At the LC-ωPBE-D3(BJ)/SMD//B3LYP-D4 level, hydrolytic cleavage of the silicon–oxygen bond of the SiO$_2$ model compound Si(OSiH$_3$)$_2$(OCH$_3$)-OSiH$_3$ by H$_3$O⁺ in aqueous acid (3 further explicit waters, etchant at 1 mol/L, associative path) (remark: this method missed its lab check; probably too high, as the hydronium must stay beside the bond) shows a Δ‡G at 25 °C (greatest increase from the reactants or any preceding local minimum) of 87.3 kJ mol⁻¹ and a log10 of the Eyring rate constant per bond (s⁻¹) at 25 °C and 1 M etchant of -2.5. At the r2SCAN-D4/SMD//B3LYP-D4 level, the aqueous cleavage of the Si-H bond of Si(OSiH3)(SiH3)2-H (a cluster model of silicon's native oxide) by water (3 further explicit waters, in pure water, associative path) (remark: this method missed its lab check) shows a Δ‡G at 25 °C (greatest increase from the reactants or any preceding local minimum) of 82.4 kJ mol⁻¹ and a log10 of the pseudo-first-order Eyring rate constant per bond in s⁻¹ at 25 °C in pure water of -1.6. According to ωB97M-V/C-PCM//B3LYP-D4, the aqueous cleavage of the Si-O bond of Si(OH)3-OSi(OH)3 (a cluster model of SiO2) by water (helped by acetic acid) (3 further explicit waters, etchant at 1 mol/L, associative path) (remark: this method missed its lab check) has a Δ‡G at 25 °C (greatest increase from the reactants or any preceding local minimum) of 90.5 kJ mol⁻¹ and a log10 of the Eyring rate constant per bond (s⁻¹) at 25 °C and 1 M etchant of -3.1. According to LC-ωPBE-D3(BJ)/SMD//B3LYP-D4, the aqueous cleavage of the Si-Ge bond of SiH2(GeH3)-GeH3 (a cluster model of SiGe) by OH⁻ (3 further explicit waters, etchant at 1 mol/L, an alternative to the lowest path found, direct path with no adduct) (remark: this method missed its lab check; ωB97M-V's barriers for Ge and SiGe are far above those from measured etch rates) has a Δ‡G at 25 °C (greatest increase from the reactants or any preceding local minimum) of 65.6 kJ mol⁻¹. At the LC-ωPBE-D3(BJ)/SMD//B3LYP-D4 level, the oxidation reaction between H$_2$SO$_5$(aq) and the silicon-carbon bond of Si(OH)$_3$-CH$_3$ (cluster representation of a low-permittivity organosilicate) (3 further explicit waters, etchant at 1 mol/L, its parts already together, multistep oxidation) (remark: this method missed its lab check) shows a Δ‡G at 25 °C (greatest increase from the reactants or any preceding local minimum) of 179.4 kJ mol⁻¹ and a base-10 logarithm of the per-bond Eyring rate in s⁻¹ at 25 °C and a pre-associated etchant concentration of 1 mol L⁻¹ of -18.6. At the r2SCAN-D4/SMD//B3LYP-D4 level, the aqueous cleavage of the Si-N bond of Si(OH)3-N(SiH3)2 (a cluster model of silicon nitride) by water (helped by NH3) (3 further explicit waters, etchant at 1 mol/L, an alternative to the lowest path found, associative path) (remark: this method missed its lab check; ωB97M-V's Si-N barriers are far below those from measured etch rates) shows a Δ‡G at 25 °C (greatest increase from the reactants or any preceding local minimum) of 66.4 kJ mol⁻¹. At the PBE0-D3(BJ)/SMD//B3LYP-D4 level, the Si–Si oxidation reaction between the HO$_2$⁻ anion and the SiH$_2$(OH)–SiH(SiH$_3$)$_2$ molecular cluster model of silicon in water (3 further explicit waters, etchant at 1 mol/L, multistep oxidation) (remark: this method missed its lab check) shows a Δ‡G at 25 °C (greatest increase from the reactants or any preceding local minimum) of 38.8 kJ mol⁻¹ and a log10 of the Eyring rate constant per bond (s⁻¹) at 25 °C and 1 M etchant of 6.0. According to ωB97M-V/SMD//B3LYP-D4, the Zr-N bond-breaking reaction in wet etching of an oxidized zirconium nitride surface (modeled as the cluster Zr(OH)$_3$-NH$_2$) by aqueous HF (3 further explicit waters, etchant at 1 mol/L, a path on which the metal first binds the new group) (remark: this method missed its lab check; the metal has fewer neighbors than in many solids, so may react far more easily than its film; the metal may hold too few waters; ωB97M-V's barriers on metals are below measured ones) has a Δ‡G at 25 °C (greatest increase from the reactants or any preceding local minimum) of 49.7 kJ mol⁻¹ and a log10 of the Eyring rate constant per bond (s⁻¹) at 25 °C and 1 M etchant of 4.1. At the r2SCAN-D4/SMD//B3LYP-D4 level, the breaking of the Si-O bond in a cluster model of SiO$_2$, Si(OSiH$_3$)$_2$(OH)-OSiH$_3$, by H$_3$PO$_4$ with H$_3$O⁺ participation in the aqueous phase (3 further explicit waters, etchant at 1 mol/L, its parts already together, an alternative to the lowest path found, associative path) (remark: this method missed its lab check) shows a Δ‡G at 25 °C (greatest increase from the reactants or any preceding local minimum) of 70.0 kJ mol⁻¹. At the PBE0-D3(BJ)/SMD//B3LYP-D4 level, Ge–Si bond oxidation in Ge(SiH$_3$)(OH)$_2$-SiH$_3$ (SiGe cluster model) by aqueous H$_2$O$_2$ (2 further explicit waters, etchant at 1 mol/L, multistep oxidation) (remark: this method missed its lab check; ωB97M-V's barriers for Ge and SiGe are far above those from measured etch rates) shows a Δ‡G at 25 °C (greatest increase from the reactants or any preceding local minimum) of 79.7 kJ mol⁻¹ and a log10 of the Eyring rate constant per bond (s⁻¹) at 25 °C and 1 M etchant of -1.2. According to LC-ωPBE-D3(BJ)/SMD//B3LYP-D4, the aqueous cleavage of the Si-O bond of SiH(OSiH3)2-OSiH3 (a cluster model of hydrogen silsesquioxane) by HF with H3O⁺ (3 further explicit waters, etchant at 1 mol/L, its parts already together, associative path) (remark: this method missed its lab check) has a Δ‡G at 25 °C (greatest increase from the reactants or any preceding local minimum) of 78.2 kJ mol⁻¹ and a base-10 logarithm of the per-bond Eyring rate in s⁻¹ at 25 °C and a pre-associated etchant concentration of 1 mol L⁻¹ of -0.9. At the LC-ωPBE-D3(BJ)/SMD//B3LYP-D4 level, the aqueous cleavage of the Si-O bond of Si(OSiH3)2F-OSiH3 (a cluster model of SiO2) by HCl (3 further explicit waters, etchant at 1 mol/L, its parts already together, an alternative to the lowest path found, direct path with no adduct) (remark: this method missed its lab check) shows a Δ‡G at 25 °C (greatest increase from the reactants or any preceding local minimum) of 90.1 kJ mol⁻¹. According to PBE0-D3(BJ)/SMD//B3LYP-D4, the aqueous cleavage of the Si-F bond of Si(OSiH3)3-F (a cluster model of fluorinated SiO2) by OH⁻ (3 further explicit waters, etchant at 1 mol/L, associative path) (remark: this method missed its lab check; rough, as its top isn't a saddle) has a Δ‡G at 25 °C (greatest increase from the reactants or any preceding local minimum) of 47.6 kJ mol⁻¹ and a log10 of the Eyring rate constant per bond (s⁻¹) at 25 °C and 1 M etchant of 4.5. At the PBE0-D3(BJ)/SMD//B3LYP-D4 level, the aqueous cleavage of the Ge-N bond of Ge(OH)3-NHGeH3 (a cluster model of germanium oxynitride) by HF2⁻ (3 further explicit waters, etchant at 1 mol/L, associative path) (remark: this method missed its lab check) shows a Δ‡G at 25 °C (greatest increase from the reactants or any preceding local minimum) of 38.9 kJ mol⁻¹ and a log10 of the Eyring rate constant per bond (s⁻¹) at 25 °C and 1 M etchant of 6.0. At the PBE0-D3(BJ)/SMD//B3LYP-D4 level, the aqueous Si-Si cleavage reaction between HF and the SiH$_2$(SiH$_3$)-SiH$_3$ cluster model of silicon (3 further explicit waters, etchant at 1 mol/L, an alternative to the lowest path found, associative path) (remark: this method missed its lab check) shows a Δ‡G at 25 °C (greatest increase from the reactants or any preceding local minimum) of 109.6 kJ mol⁻¹. According to PBE0-D3(BJ)/SMD//B3LYP-D4, the breaking of the Si-Ge bond in a cluster model of SiGe, Si(GeH$_3$)(OH)$_2$-GeH$_3$, by HF with H$_3$O⁺ participation in the aqueous phase (3 further explicit waters, etchant at 1 mol/L, its parts already together, associative path) (remark: this method missed its lab check; ωB97M-V's barriers for Ge and SiGe are far above those from measured etch rates) has a Δ‡G at 25 °C (greatest increase from the reactants or any preceding local minimum) of 78.6 kJ mol⁻¹ and a base-10 logarithm of the per-bond Eyring rate in s⁻¹ at 25 °C and a pre-associated etchant concentration of 1 mol L⁻¹ of -1.0. At the LC-ωPBE-D3(BJ)/SMD//B3LYP-D4 level, In–O bond cleavage in In(OH)$_2$(H$_2$O)-OIn(OH)$_2$(H$_2$O) (a cluster model of In$_2$O$_3$) by H$_3$PO$_4$ in aqueous solution (3 further explicit waters, etchant at 1 mol/L, an alternative to the lowest path found, a path on which the metal first binds the new group) (remark: this method missed its lab check; the metal has fewer neighbors than in many solids, so may react far more easily than its film; the metal may hold too few waters; ωB97M-V's barriers on metals are below measured ones; forms with a further bridge, which can be much lower, were left out) shows a Δ‡G at 25 °C (greatest increase from the reactants or any preceding local minimum) of 40.0 kJ mol⁻¹. At the PBE0-D3(BJ)/SMD//B3LYP-D4 level, the aqueous cleavage of the Si-Si bond of Si(SiH3)F2-SiH3 (a cluster model of silicon) by HF2⁻ (3 further explicit waters, etchant at 1 mol/L, an alternative to the lowest path found, associative path) (remark: this method missed its lab check; the vibrations don't confirm a saddle) shows a Δ‡G at 25 °C (greatest increase from the reactants or any preceding local minimum) of 69.5 kJ mol⁻¹. At the ωB97M-V/SMD//B3LYP-D4 level, the aqueous Si(OH)F$_2$-F + H2O reaction (Si-F cleavage) (3 further explicit waters, in pure water, associative path) (remark: this method missed its lab check) shows a Δ‡G at 25 °C (greatest increase from the reactants or any preceding local minimum) of 32.3 kJ mol⁻¹ and a log10 of the pseudo-first-order Eyring rate constant per bond in s⁻¹ at 25 °C in pure water of 7.1. At the r2SCAN-D4/SMD//B3LYP-D4 level, the aqueous oxidation of the Si-H bond of SiH-H on an edge of a ten-atom cage cut from silicon and capped with H, as on a (100) face (a cluster model of silicon) by peracetic acid (3 further explicit waters, etchant at 1 mol/L, multistep oxidation) (remark: this method missed its lab check) shows a Δ‡G at 25 °C (greatest increase from the reactants or any preceding local minimum) of 84.9 kJ mol⁻¹ and a log10 of the Eyring rate constant per bond (s⁻¹) at 25 °C and 1 M etchant of -2.1. At the LC-ωPBE-D3(BJ)/SMD//B3LYP-D4 level, In–As bond oxidation in InCl$_2$(H$_2$O)-AsH$_2$ (InAs cluster model) by aqueous Br$_2$ (3 further explicit waters, etchant at 1 mol/L, one-step oxidation) (remark: this method missed its lab check; rough, as its top isn't a saddle; the metal has fewer neighbors than in many solids, so may react far more easily than its film; the metal may hold too few waters; ωB97M-V's barriers on metals are below measured ones) shows a Δ‡G at 25 °C (greatest increase from the reactants or any preceding local minimum) of 12.3 kJ mol⁻¹ and a log10 of the Eyring rate constant per bond (s⁻¹) at 25 °C and 1 M etchant of 10.6. At the r2SCAN-D4/SMD//B3LYP-D4 level, the aqueous cleavage of the Si-O bond of Si(OSiH3)2(CH3)-OSiH3 (a cluster model of a low-k organosilicate) by two HF (3 further explicit waters, etchant at 1 mol/L, its parts already together, direct path with no adduct) (remark: this method missed its lab check) shows a Δ‡G at 25 °C (greatest increase from the reactants or any preceding local minimum) of 65.4 kJ mol⁻¹ and a base-10 logarithm of the per-bond Eyring rate in s⁻¹ at 25 °C and a pre-associated etchant concentration of 1 mol L⁻¹ of 1.3. At the ωB97M-V/C-PCM//B3LYP-D4 level, neutral aqueous hydrolysis of Ga(OH)$_2$(H$_2$O)–AsH$_2$ (a cluster mimicking GaAs) at the Ga–As bond (1 further explicit water, in pure water, hydrolysis) (remark: this method missed its lab check; the metal has fewer neighbors than in many solids, so may react far more easily than its film; the metal may hold too few waters; ωB97M-V's barriers on metals are below measured ones) shows a Δ‡G at 25 °C (greatest increase from the reactants or any preceding local minimum) of 91.2 kJ mol⁻¹ and a log10 of the pseudo-first-order Eyring rate constant per bond in s⁻¹ at 25 °C in pure water of -3.2. According to PBE0-D3(BJ)/SMD//B3LYP-D4, the aqueous cleavage of the Si-N bond of Si(OSi(OH)3)(OH)2-NHSiH3 (a cluster model of nitride with silica on it) by acid hydrolysis with H3O⁺ (3 further explicit waters, etchant at 1 mol/L, associative path) (remark: this method missed its lab check; ωB97M-V's Si-N barriers are far below those from measured etch rates) has a Δ‡G at 25 °C (greatest increase from the reactants or any preceding local minimum) of 38.7 kJ mol⁻¹ and a log10 of the Eyring rate constant per bond (s⁻¹) at 25 °C and 1 M etchant of 6.0. According to PBE0-D3(BJ)/SMD//B3LYP-D4, the Si-O bond-breaking step in the wet etch of Si(OH)$_3$-OHf(OH)$_3$ (cluster model of Hf silicate) by aqueous F⁻ (3 further explicit waters, etchant at 1 mol/L, an alternative to the lowest path found, associative path) (remark: this method missed its lab check; the metal has fewer neighbors than in many solids, so may react far more easily than its film; the metal may hold too few waters; forms with a further bridge, which can be much lower, were left out) has a Δ‡G at 25 °C (greatest increase from the reactants or any preceding local minimum) of 62.1 kJ mol⁻¹. According to DLPNO-CCSD(T)/CBS//B3LYP-D4 plus ωB97M-V/SMD solvation, the aqueous oxidation of the Si-Si bond of Si(OH)3-SiH3 (a cluster model of silicon) by HOCl (3 further explicit waters, etchant at 1 mol/L, an alternative to the lowest path found, multistep oxidation) (remark: this method missed its lab check) has a Δ‡G at 25 °C (greatest increase from the reactants or any preceding local minimum) of 83.0 kJ mol⁻¹. According to LC-ωPBE-D3(BJ)/SMD//B3LYP-D4, the aqueous Si-Si cleavage reaction between HF and the Si(OH)$_2$F-SiH$_3$ cluster model of silicon (3 further explicit waters, etchant at 1 mol/L, an alternative to the lowest path found, associative path) (remark: this method missed its lab check) has a Δ‡G at 25 °C (greatest increase from the reactants or any preceding local minimum) of 103.9 kJ mol⁻¹. According to PBE0-D3(BJ)/SMD//B3LYP-D4, the aqueous cleavage of the Si-O bond of Si(OH)F2-OSiH3 (a cluster model of SiO2) by HCl (3 further explicit waters, etchant at 1 mol/L, its parts already together, an alternative to the lowest path found, associative path) (remark: this method missed its lab check) has a Δ‡G at 25 °C (greatest increase from the reactants or any preceding local minimum) of 90.3 kJ mol⁻¹. At the LC-ωPBE-D3(BJ)/SMD//B3LYP-D4 level, the reaction of the H$_2$PO$_4$⁻ anion with Ga(OH)$_2$(H$_2$O)–OGa(OH)$_2$(H$_2$O) (model compound for Ga$_2$O$_3$) that cleaves the Ga–O linkage in water (3 further explicit waters, etchant at 1 mol/L, an alternative to the lowest path found, a path on which the metal first binds the new group) (remark: this method missed its lab check; the metal has fewer neighbors than in many solids, so may react far more easily than its film; the metal may hold too few waters; ωB97M-V's barriers on metals are below measured ones; forms with a further bridge, which can be much lower, were left out) shows a Δ‡G at 25 °C (greatest increase from the reactants or any preceding local minimum) of 28.3 kJ mol⁻¹. According to LC-ωPBE-D3(BJ)/SMD//B3LYP-D4, the aqueous cleavage of the Si-O bond of Si(OH)3-OH by two HF (3 further explicit waters, etchant at 1 mol/L, its parts already together, associative path) (remark: this method missed its lab check) has a Δ‡G at 25 °C (greatest increase from the reactants or any preceding local minimum) of 60.2 kJ mol⁻¹ and a base-10 logarithm of the per-bond Eyring rate in s⁻¹ at 25 °C and a pre-associated etchant concentration of 1 mol L⁻¹ of 2.2. According to ωB97M-V/SMD//B3LYP-D4, the aqueous oxidation of the Si-Si bond of SiH2-SiH2 in the ring SiH2(SiH2)3 (a cluster model of amorphous silicon) by peracetic acid (3 further explicit waters, etchant at 1 mol/L, multistep oxidation) (remark: this method missed its lab check) has a Δ‡G at 25 °C (greatest increase from the reactants or any preceding local minimum) of 93.6 kJ mol⁻¹, a log10 of the Eyring rate constant per bond (s⁻¹) at 25 °C and 1 M etchant of -3.6 and a log_10 of the per-bond second-order Eyring rate constant (M⁻¹ s⁻¹) at 25 °C in the dilute limit of -3.6. At the PBE0-D3(BJ)/SMD//B3LYP-D4 level, the aqueous cleavage of the Si-N bond of SiF3-N(SiH3)2 (a cluster model of silicon nitride) by two HF (3 further explicit waters, etchant at 1 mol/L, its parts already together, associative path) (remark: this method missed its lab check; ωB97M-V's Si-N barriers are far below those from measured etch rates) shows a Δ‡G at 25 °C (greatest increase from the reactants or any preceding local minimum) of 44.0 kJ mol⁻¹ and a base-10 logarithm of the per-bond Eyring rate in s⁻¹ at 25 °C and a pre-associated etchant concentration of 1 mol L⁻¹ of 5.1.